Calculated properties

* CoAsP (space group P2_1/c): r2SCAN meta-GGA formation energy per atom -0.4 eV per atom
* Sc4GeAsTe2 (space group P2/m): r2SCAN meta-GGA formation energy per atom -1.4 eV per atom